Calculated properties

ZrRh2SnSb2 [P-42m] was studied in HSE06, where its computed band gap equals 0.0 eV.
Os2Ca [P6_3/mmc, hexagonal] was studied in r2SCAN, where its density equals 13.19 g/cm³, its energy above competing phases equals 59 meV/atom, its cohesive energy equals 6.00 eV/atom and its states at Fermi level equals 0.81 per eV per atom.
Within r2SCAN, the (10-14) surface plane of Al3Ca [R-3m, rhombohedral] is found to have a work function of 3.1 eV.
Te15SeO48 [R-3] was studied in r2SCANh, where its magnetic moment equals 0.0 μB/atom.
Within r2SCAN+rVV10, SnNaSi3P4 [C2/m, monoclinic] is found to have a magnetic moment of 0.0 μB/atom.
ordered Zn2PBr0.5Cl0.5 [I-42m, tetragonal] was studied in r2SCAN, where its formation energy equals -0.6 eV/atom.
Within r2SCAN+rVV10, the (103) surface plane of ordered AlSb0.5As0.5 [I-42d, tetragonal] is found to have a surface energy of 1.0 J/m2.
Within r2SCAN+rVV10, the (310) surface plane of Hg4Rh [Im-3m, cubic] is found to have a work function of 4.1 eV.
Within r2SCAN, the (0001) surface of Y2Cu15 [R-3m] is found to have a work function of 4.4 eV.
WCoSr2O6 [P2_1/c, monoclinic] was studied in r2SCAN+U, where its overpotential of oxygen evolution equals 0.54 V, its free energy of the step from OH to O equals 1.76 eV, its free energy of adsorbed OH equals -0.12 eV and its distance from 1.6 eV of the free energy of the step from OH to O equals 0.16 eV.
L21 TiFe2Si was studied in PBEsol, where its density equals 7.00 g/cm³ and its energy above competing phases equals -108 meV/atom.
Within r2SCAN, AlSiCN [Pmc2_1, orthorhombic] is found to have a volume of 10 Å³/atom.